First-principles data

| Formula | Case | Functional | Remark | log10 of the forward rate constant (s⁻¹) at 25 °C, starting from the adsorbed reactant | log10 of the forward rate constant (s⁻¹) at 250 °C, starting from the adsorbed reactant | log10 of the forward rate constant (s⁻¹) at 600 °C, starting from the adsorbed reactant |
|---|---|---|---|---|---|---|
| α-quartz SiO2(0001) with 9.7 geminal silanols per nm² | etch step (*O)2SiF2 + HCl(g) + H2O(g) → (*O)SiClF2 + *OH + H2O(g) (HCl breaking the Si-O back bond, with H2O as the proton's relay), 1.44 nm² cell | transition-state theory on HSE06-D3(BJ)//r2SCAN+rVV10 | r2SCAN+rVV10 missed its lab check on barriers; a higher saddle may lie on the way; a proton is already shared or passed in the adsorbed state; the products lie above the transition state; the saddle covers only a later part of the step | -17.9 | -5.0 | 1.9 |